crystal & system & functional & remark & zinc-67 quadrupolar coupling C_Q [MHz] \\
\hline
low-density a-InGaZnO$_4$ (ρ = 4.75 g/cm³) & Zn atom (bonded to 3 O; 3.89 Å from the defect) at an O vacancy (charge 0; the missing O was bonded to 2 Ga and 1 Zn; nearest metals Ga at 2.1 Å, Ga at 2.4 Å, Zn at 2.6 Å, In at 3.6 Å and In at 3.6 Å) & HSE06 on r2SCAN geometries & such values missed their lab check; a learned potential made the glass & 49.5 \\